Simulation summary

a Si dangling bond (backed by three Si) near the interface of Al2O3 on Si(001), 0.9 Å into the Si from interface 1, the upper (001) face of Si against Al2O3, total charge +1, reaction: Si-H → bare Si + H in a nearby bond / HSE06 (remark: one path at one site in one model; this method missed its lab check) / transition-state energy relative to the neutral passivated site and a hole at the Si valence-band maximum: 1.82 eV
Si dangling bond backed by two O and one Si near the SiO2/Si(001) interface (model 2), 0.9 Å into the amorphous SiO2 from interface 1, total charge +1, reaction: Si-H → H in one of that atom's back bonds / r2SCAN (remark: one path at one site in one model; the bonds that change differ from those named; the same calculation in HSE06 missed its lab check) / transition-state energy relative to the neutral passivated site and a hole at the Si valence-band maximum: 2.63 eV